Calculated properties

According to LAK on r2SCAN geometries, an O atom (bonded to 4 In at 2.12 to 2.43 Å) in amorphous In-Zn oxide (In:Zn = 5:1) (defect-free, quenched sample 4) (remark: such values missed their lab check; a learned potential made the glass) has a NQCC C_Q for ¹⁷O of 1.41 MHz. At the PBEsol ΔSCF on r2SCAN geometries level, a Zr–vacancy defect pair (Zr_La–V_O) in hexagonal La2O3 (space group P-3m1, trigonal) (charge +1, on the O site with 6 La at 2.73 Å, atom: Zr with 5 O at 2.05 to 2.23 Å, part of the defect) (remark: such values missed their lab check, which had only other elements; less sure, as charge may have moved towards the hole) shows a ΔE_B(Zr 3d) relative to Zr_La (q = +1) of -0.76 eV. At the DD-PBE0 on HSE06 geometries level, a Li–W defect pair (Li_Zn–W_In) in ZnGaInO4 (space group P2/m, monoclinic) (Ga and Zn ordered in rows, charge 0, spin 1, on the In site with 6 O at a mean 2.19 Å, about C1 symmetry, nucleus: Zn with 4 O at 1.96 to 2.03 Å, 3.55 Å from the atom with the most spin) (remark: sensitive to the k-mesh) shows a C_Q(⁶⁷Zn) of 7.15 MHz and a N↑ − N↓ in the atom's Voronoi cell of 0.002 electrons. At the HSE06-D3(BJ)//r2SCAN+rVV10 level, the etch step *Ga + *NH + HF(g) + H2O(g) → *Ga-F + *NH-H + H2O(g) (HF splitting its H-F bond over Ga and NH, with H2O as the proton's relay) on OH/H-terminated GaN(10-10) (one OH per surface Ga, one H per surface N) (0.99 nm² cell) shows a calculated electronic gap of the starting thin slab model, counting surface states of 3.84 eV, an E_HOMO − E_vac of the slab before reaction of -7.14 eV and a vacuum-aligned LUMO level of the starting slab of -3.30 eV. According to ωB97M-V with measured sublimation enthalpies, the reaction Ru(acac)3(g) + 45/16 Al(CH3)3(g) → Ru(s) + 45/16 Al(acac)(CH3)2(g) + 3/8 CHCCHCO(g) + 9/4 CH4(g) (acac: acetylacetonate) (remark: this method missed its lab check) has a Δ_rH(298 K) of -6.88 eV. At the PBE0-D3(BJ)/SMD//B3LYP-D4 level, the aqueous H2O2 + NH3 oxidation of the Si–H bond of SiH–H on the edge of a Si₁₀ cage (H-capped cluster model of Si(100)) (3 further explicit waters, etchant at 1 mol/L, its parts already together, multistep oxidation) (remark: this method missed its lab check) shows a free energy of the pre-reaction complex with respect to the isolated reactants at 25 °C of 28.6 kJ/mol, a free energy of the Si–O bond-forming transition state TS1 relative to the isolated reactants at 25 °C of 63.2 kJ/mol, a Gibbs energy of the addition intermediate at 25 °C measured from the isolated reactants of 50.4 kJ/mol, a Gibbs free energy of TS2 (H–O formation, Si–H and O–O cleavage, H transfer) relative to the separated reactants at 25 °C of 91.9 kJ/mol and a product-complex free energy at 25 °C, referenced to the free reactants of -391.4 kJ/mol. At the PBEsol level, magnesium grain-boundary diffusion along the CSL Σ5 (210)[001] symmetric tilt boundary in face-centred cubic rhodium (remark: the same calculation in r2SCAN missed its lab check) shows an energy penalty for substitutional occupancy by Mg relative to its most stable state there of 0.00 eV, an energy of the Mg–vacancy complex on Rh sites above the most stable Mg configuration there of 0.56 eV and a Mg interstitial(cy) energy relative to the Mg ground-state configuration there of 1.16 eV. According to rev-vdW-DF2, the band of the O-H stretch of weakly hydrogen-bonded OH bonded to Si (the higher in wavenumber of 2 such; 2 modes per cell) at the reacting site before the step O-H* + Mo(NtBu)2(NMe2)2 → O-Mo(NtBu)2(NMe2)* + HNMe2 on α-cristobalite SiO2(101) with 4.9 single silanols per nm² (1.6 nm² cell) (remark: not checked against measurements) has an IR intensity per cell with the field normal to the surface of 5.0 km/mol. According to HISS, a near-interfacial V_O center in the SiO2 (amorphous)/β-Ga2O3(-201) stack (1.0 Å into the β-Ga2O3 from interface 1) (remark: one site in one model; a metastable level in HSE06; a nearby site is lower; a lower state of another sort isn't counted; the same calculation in HSE06 missed its lab check) has a (+2/+1) charge-state transition level above the valence-band edge of β-Ga2O3 of 3.29 eV. At the r2SCAN level, Au-doped Σ5 (001) twist grain boundary in bcc Mo (substituting for Mo 0.4 Å from the boundary plane, one solute atom per 0.99 nm²) (remark: this method missed its lab check) shows a segregation energy relative to a substitutional site in bulk Mo (negative = favorable segregation) of -1.16 eV. At the HSE06 on r2SCAN+rVV10 geometries level, a CuInP2S6-type monolayer of AgBiP2Se6 in its polar form (the polar form is taken with its dipole pointing up, in an applied vertical field D/ε0, positive upward, atoms held fixed) (remark: not checked against measurements) shows an α_zz/ε_0 (out-of-plane electronic polarizability per area, from the slope of potential step vs. field) of 5.55 Å. According to PBEsol + harmonic transition-state theory on rescaled r2SCAN geometries and vibrations, interstitial F diffusion in Ti2CN (space group I41/amd, tetragonal) (at rest F takes a site of N and pushes that atom out, in the slowest direction, within the (001) plane) (remark: not checked against measurements; the lowest interstitial has a host atom off its site, which may take a high barrier to reach; in the undisturbed crystal it would dissolve less, bind to vacancies much more strongly and perhaps move faster; most of the impurity would be trapped at vacancies, so a measured diffusivity would be lower; reaching this path from the most stable site may cost more) has a log₁₀ D (D in m²/s) at 100 °C of -44.4, a log₁₀ D (D in m²/s) at 400 °C of -28.0, a log₁₀ D (D in m²/s) at 800 °C of -20.4, an activation energy for diffusion from the Arrhenius slope at 400 °C of 2.72 eV and a log₁₀ of the diffusivity prefactor in m²/s at 400 °C of -7.6.